Simulation summary

compound  space group  system  method  remark  result
wurtzite Al0.67Sc0.33N(0001) capacitor with short-circuited Pt(111) electrodes  -  8 cation planes thick, ordered alloy with zigzag chains of the rarer cation, fcc Pt strained to fit the film, abrupt single-domain model, with 1/3 N removed and 1/3 O added for each outermost cation at its top interface, polarized away from the top interface  TASK on r2SCAN+rVV10 geometries  not checked against measurements  out-of-plane electric field in the film (negative if it opposes the polarization) 1.2 MV/cm
In-Ga-Zn oxide (amorphous, 5:1:3 metal atomic ratio)  -  In atom (bonded to 5 O; 3.83 Å from the defect) at an O vacancy (charge 0; the missing O was bonded to 3 In and 1 Zn; nearest metals Zn at 1.6 Å, In at 2.0 Å, In at 2.2 Å, In at 2.4 Å and In at 3.6 Å)  LAK on r2SCAN geometries  such values missed their lab check, which had only other elements; a learned potential made the glass; it may ionize in a larger cell  quadrupole coupling C_Q of ¹¹⁵In 182 MHz
spinel Rh2CuS4  -  r2SCAN structure  LAK + Boltzmann transport with a constant mean free path  not checked against measurements  transverse orbital magnetoresistance Δρ/ρ (averaged over three axes, with field times mean free path at 100 T nm) 2.9 %; transverse orbital magnetoresistance Δρ/ρ (averaged over three axes, with field times mean free path at 1000 T nm) 77 %; longitudinal orbital magnetoresistance Δρ/ρ (averaged over three axes, with field times mean free path at 100 T nm) 1.2 %; longitudinal orbital magnetoresistance Δρ/ρ (averaged over three axes, with field times mean free path at 1000 T nm) 19 %
θ-Al2O3  C2/m  vacancy of Al next to a vacancy of O, charge +1, spin 1, on the Al site with 4 O at a mean 1.77 Å and the O site with 3 Al at a mean 1.83 Å, about C1 symmetry, nucleus: Al with 6 O at 1.82 to 1.95 Å, part of the defect, 3.57 Å from the atom with the most spin  r2SCAN on HSE06 geometries  -  quadrupole coupling eQVzz/h of ²⁷Al 5.77 MHz; net spin on the atom (in its Voronoi cell) -0.008 electrons
Zr-alloyed polar Pca2₁ HfO2 with Zr on 25% of cation sites  -  stress-free, one quasi-random Hf24Zr8O64 cell, uniform polarization reversal with oxygen crossing the cation planes, through Pbcm  GGA-PBEsol  not checked against measurements  switching barrier 161.4 meV per formula unit; energy of the reversed state relative to the start, with the dopants left in place 0.0 meV per formula unit; spontaneous polarization (half the charge switched along c) 67.3 μC/cm²
SiH2Cl⁻ formation by electron attachment to gas-phase SiH2FCl with loss of a neutral fluorine atom  -  -  CCSD(T)//ωB97X-D3(BJ)  not checked against measurements  thermochemical threshold energy at 0 K 4.78 eV
amorphous ternary oxide containing indium and zinc in a mole ratio of 1 to 2  -  Zn atom (neighbours O at 1.96, 1.96, 2.00 and 2.00 Å; H at 1.69 Å; nearest metal Zn at 2.96 Å; 1.69 Å from the defect) at interstitial H (charge 0; as H on metal; nearest metals Zn at 1.7 Å, In at 2.1 Å, In at 2.5 Å, Zn at 2.9 Å and Zn at 3.0 Å)  LAK on r2SCAN geometries  a learned potential made the glass; the structure isn't a minimum in HSE06; the isotropic part lacks core polarization; this form is never the stable one in HSE06  isotropic ⁶⁷Zn hyperfine coupling -56.7 MHz; principal ⁶⁷Zn hyperfine value (smallest in size) -39.4 MHz; principal ⁶⁷Zn hyperfine value (middle in size) -53.3 MHz; principal ⁶⁷Zn hyperfine value (largest in size) -77.4 MHz
Bi_6 cluster on the clean m-HfO2(-111) surface  -  lowest heaped or upright form  r2SCAN+rVV10  -  shortest Bi-Bi distance within the cluster 2.94 Å; shortest distance to a surface O atom 2.22 Å; net Bader charge on the cluster 0.25 e; net Hirshfeld spin moment on the cluster 0.0 μB; adhesion energy against the free cluster frozen in this shape (positive if bound) 2.45 eV
SiH2(NEt2)2 adsorbed on Ru(0001), with a full layer of H in fcc hollows  -  coverage 0.63 per nm², intact  r2SCAN+rVV10  at best metastable, as a reacted form is lower in r2SCAN+rVV10  deformation energy of the surface 1.76 eV; deformation energy of the adsorbate 1.55 eV; interaction energy of the deformed adsorbate and surface -4.31 eV; nonlocal dispersion term of the adsorption energy -1.00 eV
L12 Al3Sc  Pm-3m  P on Sc's site  GGA-PBEsol  not checked against measurements  change in formation energy at a hydrostatic volume change of -1.5% 32 meV; change in formation energy at a hydrostatic volume change of +1.5% -34 meV; change in formation energy at -2% biaxial strain in the (001) plane in the most favourable orientation 2 meV; change in formation energy at +2% biaxial strain in the (001) plane in the most favourable orientation -165 meV; change in formation energy at -1% strain under uniaxial stress along [100] in the most favourable orientation -22 meV; change in formation energy at +1% strain under uniaxial stress along [100] in the most favourable orientation -33 meV
EtNH2 adsorbed on β-Si3N4(0001) with 6.0 NH2 and 6.0 NH per nm²  -  coverage 0.67 per nm², intact  r2SCAN+rVV10  -  net Bader charge on the adsorbate -0.01 e; vacuum level shift on adsorption 0.12 eV
Mo(110) with 0.9 F/nm² on the terrace  -  etch step *MoF4 + *F → MoF5(g) (the Mo is an adatom, and takes F from the terrace), 1.12 nm² cell  rev-vdW-DF2//r2SCAN+rVV10  not checked against measurements; the open-shell product is less sure  overall barrier (largest rise from any state to a later one, desorption included) 4.65 eV
gas-phase Mo(CO)5···Si(NH2)4 prereaction complex leading to MoH(NHSi(NH2)3)(CO)5  -  singlet; second reactant: a molecular model of an amino group; surface modeled: silicon nitride  r2SCAN-D4//ωB97X-D3(BJ)  not checked against measurements  enthalpy at 298 K relative to the separated reactants -129.2 kJ/mol
amorphous-phase Ga2O3  -  O atom (neighbours Ga at 1.83 Å (which has 4 O), Ga at 1.83 Å (4 O), Ga at 2.02 Å (6 O)), defect-free, quenched sample 1, 1 eV broadening, energy scale calibrated to ZnO's measured peak  r2SCAN with half a core hole  such values missed their lab check; a learned potential made the glass  onset of the O K-edge absorption (where the cross-section reaches 0.25 Mb) 532.77 eV; centroid of the O K-edge absorption (over 528 to 548 eV) 539.49 eV; peak energy of the O K-edge absorption (1st of 3 peaks) 537.3 eV; peak energy of the O K-edge absorption (2nd of 3 peaks) 539.8 eV; peak energy of the O K-edge absorption (3rd of 3 peaks) 545.7 eV
OH-terminated α-cristobalite SiO2(101) bearing 4.9 single Si–OH groups per square nanometer  -  C atom (in C12H33N4Ti; bonded to 2 H, N and C; C-N 1.49 Å, C-C 1.52 Å) of reacted Ti(NEtMe)4 (turned into C12H33N4Ti (with H from the slab, on O)), coverage 0.61 per nm²  r2SCAN on r2SCAN+rVV10 geometries  other products may be lower  Bader charge of C (ground state) 0.32 e; Bader charge of C (with the core hole, counting its charge) -0.74 e; adsorbate's gain of Bader electrons with the core hole (which overstates the charge transfer) 0.05
gas-phase reaction Zr(OiPr)4 + H2O → Zr(OH)(OiPr)3 + iPrOH  -  -  ωB97M-V//PBE0-D3(BJ)  not checked against measurements; a structure keeps a stray imaginary mode  reaction enthalpy at 298 K 10.7 kJ/mol; Gibbs energy of reaction at 298 K and 1 bar -1 kJ/mol; Gibbs energy of reaction at 500 K and 1 bar -10 kJ/mol; Gibbs energy of reaction at 700 K and 1 bar -19 kJ/mol
clean MgO(100) surface  -  Cl atom (bonded to Hf, and to Mg of the surface; one of 4 alike) of intact adsorbed HfCl4, coverage 0.71 per nm²  r2SCAN+rVV10  a bond of the surface opens  bond length Cl-Hf 2.42 Å; bond length Cl-Mg (to the surface) 2.73 Å; height above the adsorbate-free surface's top heavy atom 2.8 Å
orthorhombic Ru2Si  Pnma, orthorhombic  Cl at the Ru position, Ru site, Wyckoff 4c, nearest neighbor Si, dNN = 2.45 Å  r2SCAN + defect scattering theory  not checked against measurements  residual resistivity in the dilute limit (averaged over directions) 45.4 μΩ cm per at.%; residual resistivity in the dilute limit (along a) 58.6 μΩ cm per at.%; residual resistivity in the dilute limit (along b) 29.3 μΩ cm per at.%; residual resistivity in the dilute limit (along c) 48.5 μΩ cm per at.%
amorphous ternary oxide containing indium and gallium in a mole ratio of 1 to 1  -  In atom (neighbours O at 2.06, 2.11, 2.15, 2.20, 2.23 and 2.43 Å; nearest metal In at 3.30 Å; 4.75 Å from the defect) at an O vacancy (charge +1; the missing O was bonded to 2 In and 1 Ga; nearest metals Ga at 1.7 Å, In at 1.9 Å, In at 2.7 Å, Ga at 3.1 Å and Ga at 3.3 Å)  LAK on r2SCAN geometries  not checked against measurements; a learned potential made the glass; the isotropic part lacks core polarization; this form is never the stable one in HSE06  isotropic ¹¹⁵In hyperfine coupling 35.8 MHz; principal ¹¹⁵In hyperfine value (smallest in size) 34.8 MHz; principal ¹¹⁵In hyperfine value (middle in size) 34.9 MHz; principal ¹¹⁵In hyperfine value (largest in size) 37.9 MHz
bare Pt(111) slab  -  MoO2Cl2 adsorbed on a full inhibitor layer of aniline (bound by aniline → aniline*; 1.8 per nm²), 1.67 nm² cell  r2SCAN+rVV10  -  shortest distance from the molecule's O to the surface's Pt 2.31 Å; shortest distance from the molecule's Cl to the surface's Pt 2.41 Å; shortest distance from the molecule's Mo to the surface's Pt 2.52 Å; height of the precursor's Mo above the undisturbed layer's top heavy atom -0.4 Å; net Bader charge of the adsorbed molecule -0.66 e
amorphous InGaZnO4 with a surface OH density of 6.9 nm⁻²  -  N atom (bonded to 2 C and Hf) of intact adsorbed Hf(NMe2)4, coverage 0.86 per nm²  HSE06 ΔSCF on r2SCAN+rVV10 geometries  its lab check passed, but had no case like this; one small patch, and a learned potential made the glass; the surface is metastable, as it has a lower form  core-level N 1s binding energy (from the vacuum level of the adsorbate-free surface, calibrated to one measured line) 402.39 eV
Si(100)-(2×1), with one Br on each dimer atom  -  one impact of a neutral 50 eV Ar atom, incident along the normal, aimed at a point 0.1 Å from the highest atom, which is Br, on a line that passes 0.10 Å from Br 2.1 Å above the top and 0.70 Å from Si at the top, slab at 0 K, depths below the host's highest atom, negative above it  r2SCAN molecular dynamics  one trajectory, not a mean  gain in potential energy (at 43.5 fs) 5.44 eV; gain in potential energy (at 83.9 fs) 18.52 eV; gain in potential energy (at 588.8 fs) 18.44 eV
4-atom Mn cluster on the bare AlN(10-10) surface  -  lowest heaped or upright form  r2SCAN+rVV10  -  shortest Mn-Mn distance within the cluster 2.55 Å; shortest distance to a surface N atom 1.96 Å; net Bader charge on the cluster 0.57 e; net Hirshfeld spin moment on the cluster 8.0 μB; adhesion energy against the free cluster frozen in this shape (positive if bound) 5.51 eV
2H-WS2  P63/mmc  Hf on W's site  r2SCAN+rVV10 with HSE06 band edges  spin-orbit coupling matters here, and is left out; less sure for a partly filled d or f shell  transition level above valence band (0/-1) 0.35 eV; transition level below conduction band (0/-1) 1.23 eV; transition level above valence band (-1/-2) 0.82 eV; transition level below conduction band (-1/-2) 0.76 eV
deprotonation of [Zr(HPO4)(OH)2(H2O)3] to [Zr(HPO4)(OH)3(H2O)2]⁻ and H⁺ in aqueous solution  -  ligand, in any protonation state: phosphate  DLPNO-CCSD(T)/CBS//B3LYP-D4 plus ωB97M-V/SMD solvation with no outer waters and a literature proton hydration energy  the same calculation in ωB97M-V/SMD missed its lab check; the method's mean absolute error on like measurements is 4.4 log units  pKa at 25 °C 5.2
4H-silicon carbide  -  Fe_Si, 4H polytype, charge 0, spin 2, on the hexagonal site of Si, about Cs symmetry, nucleus: Si with 4 C at 1.88 to 1.90 Å, 3.07 Å from the atom with the most spin, mean of 2 alike  PBEsol on HSE06 geometries  -  net spin on the atom (in its Voronoi cell) 0.012 electrons
antiparallel bilayer of ZrS2 on H-MoTe2 midway between AbA BaC and AbA CbA stacking  -  sites lettered from the bottom, anions in capitals, strained to a common lattice  LDA  not checked against measurements; rough, as the gap is nearly or fully closed  energy relative to AbA BaC stacking 3.28 meV per unit cell; interlayer spacing between the facing atomic planes 3.112 Å; electrostatic potential step (vacuum above minus below) -503.0 mV
c-boron nitride  -  P_B, charge +1, 1 unpaired electron, no free-carrier scattering, 1e20 defects/cm³  r2SCAN + T-matrix and Boltzmann transport  this method missed its lab check on dopants that give free carriers; leaves out scattering by the defect's spin or reorientation  lattice thermal conductivity at 300 K (with only the defect's mass change) 488 W/(m K)
the first transition state in the aqueous cleavage of the Ga-N bond of [Ga(OH)3-NH2]⁻ (a cluster model of GaN in an alkali) by HF with H3O⁺  -  3 further explicit waters, etchant at 1 mol/L, its parts already together, a path on which the metal first binds the new group; at this point: Ga-F forms  B3LYP-D4/C-PCM  -  Ga-N distance (bond to the leaving group) 2.016 Å; magnitude of the imaginary frequency 86 cm-1; Ga-F distance (forming bond) 2.696 Å; angle between the forming bond and the bond to the leaving group 172 degrees
amorphous organosilicate dielectric (SiCOH) containing one -CH3 group per silicon atom (simulated as Si22C22O33H66)  -  reaction Si-CH3 + HF → Si-F + CH4 of one molecule with one Si-CH3 bond, at one 1.84 Å bond picked as typical, with the attacked Si bonded to 3 O and 1 C, and the leaving C to 3 H and 1 Si at angles of 110°, 111° and 112° to the bond  PBE0-D3(BJ) on r2SCAN+rVV10 geometries  not checked against measurements; the glass is a bond-switching model  energy of the molecule beside the bond before it reacts (relative to the free gas and the empty glass) -0.42 eV
cobalt disilicide (CoSi2)  #225  unsupported (111) film with a thickness of 0.51 nm, made, 5 atomic layers, both faces Si-terminated and cut 1.53 Å above the next Si layer  RPBE on rescaled r2SCAN geometries  not checked against measurements  excess energy over the bulk crystal (0 K, surplus atoms referred to diamond Si) 0.503 eV/atom; excess energy per nominal surface area (0 K, surplus atoms referred to diamond Si) 1.60 J/m²
gas-phase dissociative ionization e⁻ + GaMe(SMe) → Ga(SMe) + CH3⁺ + 2 e⁻  -  -  r2SCAN-D4//ωB97X-D3(BJ)  not checked against measurements  thermochemical threshold energy at 0 K 11.36 eV